First-principles data

Ti-Mo-Ru compound TiMoRu₂ (P4/mmm), -1.6% biaxial strain in the (100) plane
functional: LDA
remark: doubtful: the average over energy may be far from the value at the Fermi level itself, and can even change the other way
near-Fermi-level density of states (DOS, window half-width ≈ 0.2 eV): 0.773 states/eV per atom

BaCu2SnGe (I4mm), +1.2% biaxial strain in the (001) plane
functional: mBEEF
near-Fermi-level density of states (DOS, window half-width ≈ 0.2 eV): 0.394 states/eV per atom